- SrMgSe2 (space group R-3m), +1.5% biaxial strain parallel to (0001): HSE calculated energy band gap 3.0 eV
- Mg4PdAl (space group I422): PET-OMAD-S (machine-learned potential) arithmetic mean of the Voigt and Reuss shear moduli 21.07 GPa, Hill Young's modulus EH 56.43 GPa, single-crystal elastic constant C11 69.66 GPa, single-crystal elastic constant C12 57.89 GPa, single-crystal elastic constant C13 39.83 GPa, single-crystal elastic constant C33 114.0 GPa
- TiOs2Ge (space group Fm-3m): HSE incompressibility 293 GPa
- Zr2TiCo6Sn3 (space group Immm): GGA-PBEsol D(E) averaged from about 0.4 eV below to about 0.4 eV above EF 0.510 states/eV per atom, spin polarization near the Fermi level -0.55 %, arithmetic mean of the Voigt and Reuss shear moduli 82.92 GPa, Hill Young's modulus EH 215.1 GPa, highest Γ-point phonon frequency of the simulation cell 246.3 cm-1, highest spin magnetic moment among all atomic sites 1.057 Bohr magnetons
- ordered In0.8Ga0.2P0.8As0.2 (space group I-4m2), pressure: 2 GPa: r2SCAN+D3(BJ)-ATM calculated minimum direct band gap 1.086 eV
- Li2HfZn3 (space group P4/mmm): r²SCAN V/N 15 A^3/atom
- Li2TiF6 (space group P-31m): HSE calculated energy band gap 6.8 eV
- InAg6Al (space group P4/mmm): rMS-RPBEl D(E) averaged from about 0.2 eV below to about 0.2 eV above EF 0.284 states/eV per atom